Simulation summary

compound  symmetry  functional  cell volume per atom [Å³ per atom]
VMo2B6  R-3m  DFT-PBEsol  8.3